DFT results

PBEsol run on Ba3Ho2O6 (R-3c), compare: mixture (remark: 4f levels left out) finished: band gap in PBEsol = 3.45 eV
r2SCAN run on O7P2Re (Pa-3) finished: volume = 14 Å³ per atom
PBE run on Mg2Si (P31m) finished: net moment = 0.0 μB per atom
PBE0 run on AlCaF6Na (P321) finished: energy of formation = -3.7 eV per atom
PBE run on BNaSi (P4/nmm) finished: volume = 17 Å³ per atom
r2SCAN run on Co2Zn3 (P4_132) finished: energy of formation = -0.1 eV per atom
HSE06 run on Ca2I6Th (P3m1) finished: theoretical least direct gap = 1.00 eV
r2SCAN+D4 run on Cl2O4 (P2_1/m) finished: energy of formation = 0.2 eV per atom